DFT results

PBEsol run on orthorhombic NiVGe in Pnma, (001) surface, 10.5 Å film finished: electronic density of states near the Fermi level (within about 0.2 eV) = 0.882 states/eV per atom
N12 run on rhombohedral Mo2W2Ta in R-3m, Hf_W, 1 in 14 finished: electronic density of states near the Fermi level (within about 0.4 eV) = 0.471 states/eV per atom
r²SCAN run on monoclinic Al2SeSTe in Cc (remark: doubtful) finished: conduction-band effective mass = 0.45 mₑ
HISS+SOC run on monoclinic TlCaBr3 in P21/m, atomically thin sheet, 2 layers finished: calculated smallest direct gap = 4.783 eV